Calculated properties

formula & method & remark & Sb atom height h relative to the outer atomic plane of the sheet at charge +1 [Å] & Bader (QTAIM) charge of the Sb atom, q = +1 [e] & μ$_{spin}$, net, at charge 0 [μ_B] & d$_{NN}$(Sb–S), q = 0 [Å] & Sb atom height h relative to the outer atomic plane of the sheet at charge 0 [Å] & Bader (QTAIM) charge of the Sb atom, q = 0 [e] \\
\hline
free-standing single layer of 1T-SnS$_{2}$ with one adsorbed antimony atom & DFT-HSE06 & such sites, shapes and spins missed their lab check & 0.75 & 0.99 & 1 & 2.58 & 0.76 & 0.95 \\